a single Cd impurity in porous organosilicate glass (SiCOH) with methyl groups numbering two-thirds of the Si atoms (charge state +2, ground-state site in each structural model, averaged over models) was studied in r2SCAN (remark: this method missed its lab check; the glass is a bond-switching model), where its NN distance around Cd equals 2.25 Å.